{"formula": "tetragonal HfCuAs2", "sg": "P4/nmm", "xc": "r²SCAN", "wavelength (dip in reflectance) [nm]": 410, "reflectance (dip in reflectance) [%]": 44}
{"formula": "Ba4Mg3Ga", "sg": "P4/mmm", "xc": "r²SCAN", "wavelength (dip in reflectance) [nm]": 700, "reflectance (dip in reflectance) [%]": 49}